CdBi2O6 (space group P-31m) by MACE-MPA-0 (machine-learned potential) -> shear modulus (Hill average) 34.55 GPa, Young's modulus (Hill average) 91.83 GPa, elastic constant C11 183.3 GPa, elastic constant C12 102.1 GPa, elastic constant C13 53.66 GPa, elastic constant C33 93.60 GPa